crystal & space group & method & result \\
\hline
Zn$_3$Cu$_2$V & P4/mmm & r²SCAN & average volume per atom 12.9 Å³ per atom \\
C7H7NS4W & P-1 & r²SCAN & r2SCAN E$_g$ w/o SOC 1.58 eV \\
Co$_2$FeHf$_4$ & R$\bar{3}$m & r²SCAN & magnetic moment per atom 0.00 Bohr magnetons per atom \\
Al$_5$Ga$_4$ & Cmmm & r²SCAN & unscreened Drude plasma energy 10.05 eV; smallest eigenvalue of the unscreened plasma frequency tensor 8.89 eV; lowest plasmon energy 14.66 eV; plasmonic quality factor −ε$_1$/ε$_2$ at 633 nm 1.9; solar absorptivity of the opaque material 11 %; fraction of daylight transmitted by a 10-nm-thick film 8 % \\
NiGdKO$_3$ & Cmcm & HSE & calculated E$_g$ (direct) 3.51 eV \\
C5H18B9N & P-1 & r2SCAN + SOC & valence-band spin splitting Δ$_v$ 0.00 meV; k-linear spin-splitting coefficient of the valence band 0.00 eV Å; spin splitting Δ$_{CB}$ 0.00 meV; conduction band spin splitting parameter α$_c$ 0.00 eV Å \\
LiSrCeS3 & Pnma & r²SCAN & CBM effective mass 3.50 m0 \\
SnInTa$_4$C$_2$ & P$\bar{6}$m2 & r²SCAN & σ$_{abs}$/V for a small spherical nanoparticle in water at λ = 400–700 nm 15 μm²/μm³; σ$_{abs}$/V for a small spherical nanoparticle in water at λ = 700–1350 nm 4.9 μm²/μm³ \\